{"compound": "Ir2TeSeF2", "space_group": "P3m1", "system": "periodic 2/2 multilayer", "method": "DD-r²SCANH", "computed Eg [eV]": 1.70}
{"compound": "Zr8NiPtAl2", "space_group": "P422", "method": "r2SCAN", "electronic density of states near the Fermi level (within about 0.4 eV) [states/eV per atom]": 1.195}
{"compound": "Ni2AgPb", "space_group": "I4/mmm", "method": "r2SCAN", "electronic density of states near the Fermi level (within about 0.4 eV) [states/eV per atom]": 0.618}
{"compound": "ordered Sc0.5Al0.25Ga0.25N", "space_group": "Pm", "system": "periodic 3/3 multilayer", "method": "HSE06", "remark": "doubtful: it includes the strain energy of another functional's geometry", "ΔEf [eV/atom]": -1.40}
{"compound": "Pd2Ga3", "space_group": "P-3m1", "method": "r²SCAN+rVV10", "remark": "doubtful: it includes the strain energy of another functional's geometry", "ΔEf [eV/atom]": -0.55}
{"compound": "NiO2", "system": "sheet", "method": "r²SCAN+D3(BJ)", "E_vac − E_VBM [eV]": 8.76}
{"compound": "Hf2ZnN", "space_group": "Cmcm", "method": "PET-OMat-S (machine-learned potential)", "Debye temperature ΘD from the average sound velocity [K]": 371.1}
{"compound": "WSTe", "system": "isolated sheet", "method": "r2SCAN", "remark": "doubtful", "E_vac − E_VBM [eV]": 4.42}
{"compound": "KFeO3", "space_group": "Pm-3m", "method": "r2SCAN", "remark": "doubtful", "average volume per atom [Å^3/atom]": 11.2}
{"compound": "magnesium silicon nitride", "space_group": "Cm", "method": "r2SCAN", "remark": "doubtful", "average electron effective mass [m_e]": 0.62}
{"compound": "YSi3", "space_group": "Cmcm", "method": "r2SCAN", "computed Eg [eV]": 0.00}
{"compound": "ordered ScTa0.5Nb0.5N2", "space_group": "R3m", "system": "periodic 1/1 multilayer", "method": "PET-MAD-S 1.6 (machine-learned potential)", "bulk elastic modulus [GPa]": 255}